Simulation summary

When BaCu₄P₂ (barium copper phosphide) (space group #12) is calculated with PET-OMat-S (machine-learned potential), the shear modulus (Hill average) is 32.45 GPa, the Young's modulus (Hill average) is 84.16 GPa, the Poisson's ratio (Hill average) is 0.297, the longitudinal speed of sound in a polycrystal is 4.280 km/s, the transverse speed of sound in a polycrystal is 2.301 km/s and the elastic Debye temperature is 294.3 K.
We ran DFT (LDA) on Al-site Ga (GaAl) (site 1 of 2) in Co₂NiCuAl₄ intermetallic (space group #38) (sublattice concentration 1/16) (remark: doubtful: it includes the strain energy of another functional's geometry) and found that its substitution energy is 0.56 eV.
When the (100) surface of RbKCdO2 (space group I4mm) (8.0 Å film) is calculated with DFT-r2SCAN, the electron affinity is 1.28 eV.
We ran HISS on a (110) slab of Hf₅Co₄Zn intermetallic (space group #123) (6.7 Å thin film) and found that its density of states within about 0.2 eV of the Fermi level is 0.346 states/eV per atom, its spin polarisation near the Fermi level is 20.19 % and its largest spin moment on one atom is 1.748 μB.
When the (11-20) surface of BaMoF6 (space group R-3m) (11.2 Å film) is calculated with r2SCAN+D3(BJ)-ATM, the net moment is 0.25 μB/atom.
We ran DFT (LDA) on a (010) slab of ordered Ga₀.₂Al₀.₈P₀.₂As₀.₈ (space group #8) (8.0 Å thin film) and found that its ionization energy is 5.56 eV.
We ran DFT (LDA) on Ge₃Bi₁₂Si₂Te₁₉ (space group #8) (close dopant pair) and found that its calculated gap between filled and empty levels is 0.095 eV.
When the (11-20) surface of BaPd2Ga (space group R-3m) (8.8 Å film) is calculated with HSEsol+SOC, the calculated band gap is 0.00 eV.
When Sc₃AlO₆ (scandium aluminum oxide) (space group #148) is calculated with DFT-HSE06, the lattice constant a is 8.667 Å and the lattice constant c is 10.10 Å.
We ran DFT-r2SCAN on Sn-site B (BSn) in kesterite CZTS (sublattice concentration 1/4) and found that its lattice constant a is 5.325 Å, its lattice constant c is 10.64 Å, its mean distance from the doped site to its 4 nearest neighbours is 1.984 Å and its change in volume per atom is -4.853 %.
When Hf5ZrC2N4 (space group P-3m1) is calculated with DFT-HSE06, the density of states within about 0.4 eV of the Fermi level is 0.208 states/eV per atom.
We ran DFT-r2SCAN on Cu-site Mn (MnCu) in ZrCuGa intermetallic (space group #62) (sublattice concentration 1/8) and found that its density of states within about 0.4 eV of the Fermi level is 0.585 states/eV per atom, its spin polarisation near the Fermi level is 8.67 % and its largest spin moment on one atom is 3.473 μB.